DFT results

r²SCAN run on titanium orthosilicate (R3m, No. 160) finished: hole conductivity effective mass (directional harmonic mean) = 1.523 m0, energy relative to the F-43m ordering = 10.98 meV per atom
r²SCAN run on SnSiO4 (P2_1, No. 4) (remark: doubtful) finished: hole conductivity effective mass (directional harmonic mean) = 6.380 m0
GGA-PBEsol run on HfSiC2 (P63mc) finished: hole conductivity effective mass (directional harmonic mean) = 0.381 m0
GGA-PBEsol run on Li16TaNbP8O (R3), +1.5% biaxial strain in the (0001) plane, other dimensions held (remark: doubtful: the k-points may have missed a band edge, or a crossing of bands) finished: hole conductivity effective mass (directional harmonic mean) = 1.143 m0
MS2 run on HfGeSi2O8 (I-4m2) finished: hole conductivity effective mass (directional harmonic mean) = 1.968 m0
LDA run on SiSSe (P3m1, No. 156), at the lattice parameters of GeSSe finished: hole conductivity effective mass (directional harmonic mean) = 0.463 m0, GH = 27.55 GPa, isotropic Young's modulus in the Voigt–Reuss–Hill (VRH) scheme = 65.02 GPa, elastic modulus C11 = 132.7 GPa, elastic modulus C12 = 26.50 GPa
PBE+D3(BJ) run on InGaZnO4 (R3m) finished: hole conductivity effective mass (directional harmonic mean) = 0.973 m0
GGA-PBEsol run on PbGeSiO6 (P2) finished: hole conductivity effective mass (directional harmonic mean) = 2.918 m0
PW91 run on Sr2ZrHfO6 (I4/m, No. 87) finished: hole conductivity effective mass (directional harmonic mean) = 2.333 m0
LDA run on ScCu2InO4 (C2/m, No. 12), ε_biax = -3% in the (001) plane, all other strains zero (remark: doubtful) finished: hole conductivity effective mass (directional harmonic mean) = 2.696 m0, E_strained − E_unstrained = 32.41 meV per atom
GGA-PBE run on Li2TaAsO6 (P4/m, No. 83) (remark: doubtful) finished: hole conductivity effective mass (directional harmonic mean) = 1.855 m0
MS2 run on Na2Cd3Se4 (P-43m) finished: hole conductivity effective mass (directional harmonic mean) = 0.379 m0